| Formula | Space group | Method | Result |
|---|---|---|---|
| Fe5Co6Rh | Cmmm | r2SCAN meta-GGA | free-carrier plasma frequency 5.08 eV; v<sub>F</sub>,rms 4.71 ×10⁵ m/s; λ × ρ<sub>0</sub> 12.3 ×10⁻¹⁶ Ω m²; plasma frequency along the direction where it is lowest 4.37 eV; ω<sub>p</sub>,max 5.70 eV; ρλ product along the best axis 9.82 ×10⁻¹⁶ Ω m² |
| Nb<sub>6</sub>RuPd | Pm-3, #200 | r2SCAN meta-GGA | free-carrier plasma frequency 3.61 eV; v<sub>F</sub>,rms 3.55 ×10⁵ m/s; λ × ρ<sub>0</sub> 15.2 ×10⁻¹⁶ Ω m² |
| La<sub>2</sub>Cu<sub>4</sub>ZnSi<sub>3</sub> | P-4m2, #115 | r2SCAN meta-GGA | free-carrier plasma frequency 4.51 eV; v<sub>F</sub>,rms 5.90 ×10⁵ m/s; λ × ρ<sub>0</sub> 15.0 ×10⁻¹⁶ Ω m²; plasma frequency along the direction where it is lowest 3.84 eV; ω<sub>p</sub>,max 4.81 eV; ρλ product along the best axis 13.0 ×10⁻¹⁶ Ω m² |
| Pd<sub>2</sub>Pt<sub>8</sub>Al | Immm, #71 | r2SCAN meta-GGA | free-carrier plasma frequency 4.09 eV; v<sub>F</sub>,rms 3.46 ×10⁵ m/s; λ × ρ<sub>0</sub> 11.3 ×10⁻¹⁶ Ω m²; plasma frequency along the direction where it is lowest 3.38 eV; ω<sub>p</sub>,max 4.51 eV; ρλ product along the best axis 9.13 ×10⁻¹⁶ Ω m² |
| dibismuth tetroxide (BiO<sub>2</sub>) | I4/m, #87 | r2SCAN meta-GGA | free-carrier plasma frequency 1.98 eV; v<sub>F</sub>,rms 2.63 ×10⁵ m/s; λ × ρ<sub>0</sub> 34.7 ×10⁻¹⁶ Ω m²; plasma frequency along the direction where it is lowest 1.40 eV; ω<sub>p</sub>,max 2.81 eV; ρλ product along the best axis 17.4 ×10⁻¹⁶ Ω m² |
| La<sub>2</sub>Pd<sub>4</sub>Ge<sub>3</sub>Bi | P-4m2, #115 | r2SCAN meta-GGA | free-carrier plasma frequency 4.37 eV; v<sub>F</sub>,rms 5.31 ×10⁵ m/s; λ × ρ<sub>0</sub> 14.3 ×10⁻¹⁶ Ω m²; plasma frequency along the direction where it is lowest 3.03 eV; ω<sub>p</sub>,max 4.90 eV; ρλ product along the best axis 11.7 ×10⁻¹⁶ Ω m² |
| SrMg<sub>3</sub>Pd | P2<sub>1</sub>/m, #11 | r2SCAN meta-GGA | free-carrier plasma frequency 4.20 eV; v<sub>F</sub>,rms 6.13 ×10⁵ m/s; λ × ρ<sub>0</sub> 18.5 ×10⁻¹⁶ Ω m²; plasma frequency along the direction where it is lowest 3.75 eV; ω<sub>p</sub>,max 4.84 eV; ρλ product along the best axis 14.8 ×10⁻¹⁶ Ω m² |
| Sc<sub>3</sub>Ni | Pnma, #62 | r2SCAN meta-GGA | free-carrier plasma frequency 1.97 eV; v<sub>F</sub>,rms 1.68 ×10⁵ m/s; λ × ρ<sub>0</sub> 22.9 ×10⁻¹⁶ Ω m²; plasma frequency along the direction where it is lowest 1.73 eV; ω<sub>p</sub>,max 2.11 eV; ρλ product along the best axis 20.1 ×10⁻¹⁶ Ω m² |